[HSE06-D3(BJ)//r2SCAN+rVV10] monoclinic ZrO2(-111), hydroxylated (4.5 bridging OH per nm²), reaction MoCl5 → MoCl4* + Cl* at a full inhibitor layer of butanal (bound by butanal + H* → C4H9O*; 3.0 per nm²), less one molecule per cell,, 1.33 nm² cell (remark: not checked against measurements; an unconfirmed saddle; the true top may be higher): transition-state energy relative to the separated reactants = -3.17 eV, ΔETS, inhibited minus uninhibited surface, each at its best site = 0.25 eV
[r2SCAN+rVV10] clean amorphous HfO2, reaction Ru(tmm)(CO)3 → Ru(tmm)(CO)2* + CO (Ru(tmm)(CO)3 = tricarbonyl(trimethylenemethane)ruthenium) at a full inhibitor layer of aniline (bound by aniline → C6H6N* + H*; 1.7 per nm²), 1.19 nm² cell (remark: not checked against measurements; one patch of a glass that a learned potential made): energy of the adsorbed products relative to the separated reactants = 0.54 eV, overall reaction energy, separated reactants to separated products = 0.66 eV
[transition-state theory on optB88-vdW//r2SCAN+rVV10] bare Ru(0001) slab, reaction RuCp2 → C10H9Ru* + H* (by C-H scission; RuCp2 = bis(cyclopentadienyl)ruthenium) at a full inhibitor layer of ethanol (bound by EtOH → C2H5O* + ½ H2; 5.7 per nm²), less one molecule per cell,, 1.57 nm² cell, gas at 10 Pa (remark: not checked against measurements; from a constrained structure, not a true saddle; the inhibitors move aside, over an unknown barrier; the top may be a constrained point on the way into the layer; with estimated vibrations): lg(k/s⁻¹) for the reaction starting from the adsorbed state, 250 °C = 7.4, log10 of the reverse rate constant in s⁻¹ at 250 °C = 12.2
[optB88-vdW//r2SCAN+rVV10] amorphous Al2O3 with 7.2 OH/nm², MoCl5 adsorbed on a full inhibitor layer of trimethoxy(phenyl)silane (bound by SiPh(OMe)3 + H* → SiC8H11O2* + CH4O; 1.8 per nm²), 1.11 nm² cell (remark: not checked against measurements; one patch of a glass that a learned potential made; the slab has a lower form): E_ads of the molecule (negative = bound) = -1.09 eV
[transition-state theory on optB88-vdW//r2SCAN+rVV10] bare Cu(111) slab, H2 adsorbed on a full inhibitor layer of butyl(dimethylamino)dimethylsilane (bound by SiMe2(nBu)(NMe2) → SiC8H20N* + ½ H2; 1.3 per nm²), 1.48 nm² cell (remark: r2SCAN+rVV10 missed its lab check on layers' densities and losses): Arrhenius desorption activation energy of the intact molecule at 250 °C = 0.03 eV, log10 of the rate coefficient for molecular desorption in s⁻¹ at 150 °C = 12.3, log10 of the rate coefficient for molecular desorption in s⁻¹ at 250 °C = 12.4, log10 of the rate coefficient for molecular desorption in s⁻¹ at 350 °C = 12.4, log10 of the rate coefficient for molecular desorption in s⁻¹ at 450 °C = 12.4
[transition-state theory on r2SCAN+rVV10] amorphous WO3 with 4.1 OH per nm² (a model of tungsten's native oxide), reaction O-H* + MoO2Cl2 → O-MoO2Cl* + HCl at a full inhibitor layer of trimethoxy(propyl)silane (bound by Si(nPr)(OMe)3 + H* → SiC5H13O2* + CH4O; 2.0 per nm²), less one molecule per cell,, 1.46 nm² cell, gas at 10 Pa (remark: not checked against measurements; one patch of a glass that a learned potential made; the separated products may be too high; with estimated vibrations): −kB d ln k_des/d(1/T) of the gaseous product at 400 °C = 0.35 eV, log10 of the prefactor of desorption of the gaseous product in s⁻¹ at 400 °C = 15.7, log10 of the rate coefficient for desorption of the gaseous product in s⁻¹ at 400 °C = 13.1
[transition-state theory on optB88-vdW//r2SCAN+rVV10] TiN(100) (clean surface), bis(acetylacetonato)dioxomolybdenum adsorbed on a full inhibitor layer of butanethiol (bound by BuSH → C4H9S* + ½ H2; 5.6 per nm²), less one molecule per cell,, 1.78 nm² cell, gas at 10 Pa (remark: not checked against measurements; its electronic state is in doubt; the reference layer relaxed to a lower form; with estimated vibrations): log10(equilibrium coverage) of the molecularly adsorbed species at 250 °C, as a fraction of sites and with reactions neglected = -7.3
[optB88-vdW//r2SCAN+rVV10] bare W(110) slab, reaction [C4H9S]* + Mo(C6H6)2 → [C4H9S]Mo(C6H6)* + C6H6 at a full inhibitor layer of butanethiol (bound by BuSH → C4H9S* + ½ H2; 6.1 per nm²), 1.48 nm² cell (remark: not checked against measurements; from a constrained structure, not a true saddle): activation barrier relative to the adsorbed state = 9.50 eV
[transition-state theory on optB88-vdW//r2SCAN+rVV10] amorphous SiO2 with 4.1 OH/nm², reaction C7H5O2* + H* → PhCOOH at a full inhibitor layer of benzoic acid (bound by PhCOOH + OH* → C7H5O2* + H2O; 3.4 per nm²), 1.45 nm² cell (remark: r2SCAN+rVV10 missed its lab check on layers' densities and losses; an unconfirmed saddle; one patch of a glass that a learned potential made; the loss may only thin the layer; the slab has a lower form; with estimated vibrations): log₁₀ of the net reaction rate per surface site (s⁻¹) at 150 °C, side reactions ignored = -2.1, log₁₀ of the net reaction rate per surface site (s⁻¹) at 250 °C, side reactions ignored = 1.9, log₁₀ of the net reaction rate per surface site (s⁻¹) at 350 °C, side reactions ignored = 4.5, log₁₀ of the net reaction rate per surface site (s⁻¹) at 450 °C, side reactions ignored = 6.4
[transition-state theory on optB88-vdW//r2SCAN+rVV10] bare Mo(110) slab, reaction ZnEt2 → C4H9Zn* + H* (by C-H scission; ZnEt2 = diethylzinc) at a full inhibitor layer of butanethiol (bound by BuSH → C4H9S* + ½ H2; 5.9 per nm²), less one molecule per cell,, 1.54 nm² cell, gas at 10 Pa (remark: not checked against measurements; from a constrained structure, not a true saddle; other bonds change too; the top may be a constrained point on the way into the layer; with estimated vibrations): log₁₀ of the net reaction rate per surface site (s⁻¹) at 150 °C, side reactions ignored = 0.2, log₁₀ of the net reaction rate per surface site (s⁻¹) at 250 °C, side reactions ignored = 0.0, log₁₀ of the net reaction rate per surface site (s⁻¹) at 350 °C, side reactions ignored = -0.1
[transition-state theory on rev-vdW-DF2//r2SCAN+rVV10] bare Co(0001) slab, dicarbonyl(cyclopentadienyl)cobalt adsorbed on a full inhibitor layer of acetylacetone (enol) (bound by Hacac → C5H7O2* + ½ H2; 2.7 per nm²), less one molecule per cell,, 1.47 nm² cell (remark: not checked against measurements; with estimated vibrations): Arrhenius desorption activation energy of the intact molecule at 250 °C = 2.13 eV, log10 of the rate coefficient for molecular desorption in s⁻¹ at 150 °C = -6.8, log10 of the rate coefficient for molecular desorption in s⁻¹ at 250 °C = -1.9, log10 of the rate coefficient for molecular desorption in s⁻¹ at 350 °C = 1.4
[r2SCAN+rVV10] native-oxide model for ruthenium consisting of a disordered RuO2 layer on Ru(0001) with 3.8 OH per square nanometre, reaction C3H9Si* + H2O → C3H10OSi + H* at a full inhibitor layer of (dimethylamino)trimethylsilane (bound by SiMe3(NMe2) + H* → SiC3H9* + C2H7N; 2.5 per nm²), 1.57 nm² cell (remark: this method missed its lab check on layers' densities and losses; a higher saddle may lie on the way; a lower path may exist; one patch of a glass that a learned potential made): activation barrier relative to the adsorbed state = 2.06 eV, transition-state energy relative to the separated reactants = 1.11 eV
[rev-vdW-DF2//r2SCAN+rVV10] amorphous Si3N4, surface groups: 4.3 NH2/nm² + 4.3 NH/nm², reaction N-H* + Hf(NMe2)4 → N-Hf(NMe2)3* + HNMe2 (Hf(NMe2)4 = tetrakis(dimethylamido)hafnium) at a full inhibitor layer of pinacolborane (bound by HBpin + H* → BC6H12O2* + H2; 1.7 per nm²), less one molecule per cell,, 1.16 nm² cell (remark: not checked against measurements; crowded by its periodic images; its edge-sharing tetrahedra may be unusually reactive; one patch of a glass that a learned potential made; the slab has a lower form): activation barrier relative to the adsorbed state = 0.20 eV
[optB88-vdW//r2SCAN+rVV10] (NH2 + H)/Si(100)-(2×1) (1 NH2 and 1 H per dimer, all NH2 on the same side of the row), reaction N-H* + MoO2Cl2 → N-MoO2Cl* + HCl, 1.18 nm² cell (remark: r2SCAN+rVV10 missed its lab check on barriers): activation barrier relative to the adsorbed state = 0.52 eV, transition-state energy relative to the separated reactants = -0.70 eV
[HSE06-D3(BJ)//r2SCAN+rVV10] OH-terminated a-MoO3 (4.1 OH/nm²) as a model for molybdenum native oxide, H2 adsorbed on a full inhibitor layer of bis(dimethylamino)dimethylsilane (bound by SiMe2(NMe2)2 + H* → SiC4H12N* + C2H7N; 2.0 per nm²), 1.46 nm² cell (remark: r2SCAN+rVV10 missed its lab check on layers' densities and losses; one patch of a glass that a learned potential made): E_ads of the molecule (negative = bound) = -0.15 eV
[r2SCAN+rVV10] bare Ir(111) slab, tricarbonyl(trimethylenemethane)ruthenium adsorbed on a full inhibitor layer of (dimethylamino)trimethylsilane (bound by SiMe3(NMe2) → SiC5H14N* + ½ H2; 1.9 per nm²), 1.59 nm² cell (remark: it binds more strongly between the inhibitors): shortest distance from the molecule's C to an inhibitor's H = 2.53 Å, height of the precursor Ru atom above the topmost heavy atom of the undisturbed layer = 1.1 Å, net Bader charge on the adsorbed molecule = -0.02 e
[rev-vdW-DF2//r2SCAN+rVV10] bare C54-TiSi2(001) slab, reaction HfCp(OMe)3 → Hf(OMe)3* + C5H5* (HfCp(OMe)3 = (cyclopentadienyl)trimethoxohafnium), 1.57 nm² cell (remark: not checked against measurements; other bonds change too; the slab has a lower form): energy of the adsorbed products relative to the separated reactants = -3.15 eV
[HSE06-D3(BJ)//r2SCAN+rVV10] amorphous Ta2O5 with 4.7 OH/nm², reaction [C4H10O3P]* + Ru(tmm)(CO)3 → [C4H10O3P]Ru(tmm)(CO)2* + CO (Ru(tmm)(CO)3 = tricarbonyl(trimethylenemethane)ruthenium) at a full inhibitor layer of butylphosphonic acid (bound by BuPO3H2 + OH* → PC4H10O3* + H2O; 4.7 per nm²), 1.27 nm² cell (remark: not checked against measurements; a higher saddle may lie on the way; from a constrained structure, not a true saddle; one patch of a glass that a learned potential made; the slab has a lower form): transition-state energy relative to the separated reactants = 2.43 eV, activation barrier relative to the adsorbed state = 2.94 eV
[transition-state theory on rev-vdW-DF2//r2SCAN+rVV10] distorted bare cubic TaN(100) surface, reaction MoO2Br2 → MoO2Br* + Br*, 1.54 nm² cell, gas at 10 Pa (remark: this method missed its lab check on sticking probabilities; a structure isn't fully relaxed; its electronic state is in doubt; other bonds change too; the ideal slab's distortion is peculiar to this cell; the product can fall back, so it assumes a further step that takes 1 s): log₁₀ of the net reaction rate per surface site (s⁻¹) at 150 °C, side reactions ignored = -3.7, log₁₀ of the net reaction rate per surface site (s⁻¹) at 250 °C, side reactions ignored = -2.8, log₁₀ of the net reaction rate per surface site (s⁻¹) at 350 °C, side reactions ignored = -2.3, log₁₀ of the net reaction rate per surface site (s⁻¹) at 450 °C, side reactions ignored = -1.9
[transition-state theory on optB88-vdW//r2SCAN+rVV10] amorphous TiO2 with 4.1 OH per nm², carrying the product of O-H* + MoCp2H2 → O-MoH(C5H5)2* + H2, reaction MoH(C5H5)2* + H2 → MoH2(C5H5)* + CpH, 1.46 nm² cell, gas at 10 Pa (remark: not checked against measurements; a lower path may exist; one patch of a glass that a learned potential made; the adsorbed and transition states count from slightly different forms of the surface; the reference surface relaxed to a lower form; the surface rearranged as it relaxed; with estimated vibrations): lg(k/s⁻¹) for the reaction starting from the adsorbed state, 250 °C = -5.9
[transition-state theory on rev-vdW-DF2//r2SCAN+rVV10] OH-terminated wz-CoO(0001), 5.7 bridge-bonded OH per nm², a model for cobalt's native oxide, Mo(C6H6)2 adsorbed, 1.40 nm² cell (remark: not checked against measurements; a structure isn't fully relaxed; this method nearly closes the oxide's gap): Arrhenius desorption activation energy of the intact molecule at 250 °C = 0.55 eV, log10 of the rate coefficient for molecular desorption in s⁻¹ at 150 °C = 10.0, log10 of the rate coefficient for molecular desorption in s⁻¹ at 250 °C = 11.3, log10 of the rate coefficient for molecular desorption in s⁻¹ at 350 °C = 12.1, log10 of the rate coefficient for molecular desorption in s⁻¹ at 450 °C = 12.7
[transition-state theory on rev-vdW-DF2//r2SCAN+rVV10] Si0.5Ge0.5(100) surface in which each Si–Ge dimer has OH on Si and H on Ge, with the OH alternating between the two sides of the row, reaction MoO2Cl2 → MoOCl2(H)* + O* (in which the surface's Si-Ge bond parts, with what it took from the surface in brackets) at a full inhibitor layer of (dimethylamino)trimethylsilane (bound by SiMe3(NMe2) + H* → SiC3H9* + C2H7N; 3.3 per nm²), less one molecule per cell,, 1.22 nm² cell, gas at 10 Pa (remark: not checked against measurements; a structure isn't fully relaxed; from a constrained structure, not a true saddle; one random arrangement of the alloy; other bonds change too; the product can fall back, so it assumes a further step that takes 1 s; with estimated vibrations): log₁₀ of the net reaction rate per surface site (s⁻¹) at 250 °C, side reactions ignored = -8.6, log₁₀ of the net reaction rate per surface site (s⁻¹) at 400 °C, side reactions ignored = -8.6, log₁₀ of the net reaction rate per surface site (s⁻¹) at 550 °C, side reactions ignored = -9.6
[rev-vdW-DF2//r2SCAN+rVV10] hydroxylated rutile SnO2(110), with 4.7 terminal OH and 4.7 bridging OH per nm², MoO2Cl2 adsorbed on a full inhibitor layer of (dimethylamino)trimethylsilane (bound by SiMe3(NMe2) + H* → SiC3H9* + C2H7N; 2.3 per nm²), 1.29 nm² cell (remark: not checked against measurements; sensitive to the slab's thickness): E_ads of the molecule (negative = bound) = -0.21 eV
[transition-state theory on r2SCAN+rVV10] bare Rh(111) slab, (dimethylamino)trimethylsilane adsorbed, 0.99 nm² cell, gas at 10 Pa (remark: r2SCAN+rVV10's magnetism here may be an artefact): log10(equilibrium coverage) of the molecularly adsorbed species at 250 °C, as a fraction of sites and with reactions neglected = -0.4